| Compound | System | Functional | Remark | Absolute IR intensity A per cell (E-field perpendicular to the surface) [km/mol] |
|---|---|---|---|---|
| hydroxylated (101) face of α-cristobalite SiO₂ with 4.9 OH nm⁻² present as single silanols | band of the O-H stretch of weakly hydrogen-bonded OH bonded to Si (the higher in wavenumber of 2 such; 2 modes per cell) at the reacting site before the step O-SiMe3* + ZrCl4 → O-ZrCl3* + SiMe3Cl (earlier: SiMe3(NMe2) binds at O-H and loses NMe2 as HNMe2), 1.6 nm² supercell | r2SCAN+rVV10 | not checked against measurements | 2.1 |